We ran LAK on r2SCAN geometries on an O atom (bonded to 1 In and 2 Ga; 2.93 Å from the defect) at an O vacancy holding one H (charge +1; as H on metal; the missing O was bonded to 2 In and 2 Ga; nearest metals In at 1.9 Å, Ga at 2.0 Å, In at 2.1 Å, Ga at 2.9 Å and Ga at 3.6 Å) in amorphous InGaO_x (In/Ga = 2/1) (remark: such values missed their lab check; a learned potential made the glass; includes a lasting rearrangement of the glass) and found that its quadrupole coupling C_Q of ¹⁷O is 4.38 MHz.